When BiScO4 (Cmmm) (at 600 K) is calculated with r²SCAN, the third-order anharmonic force in classically sampled thermal configurations as a percent of the harmonic force is 21, the four-phonon percentage of the total scattering rate of heat-carrying phonons is 8 and the percentage contribution of tunneling to thermal conductivity is 4.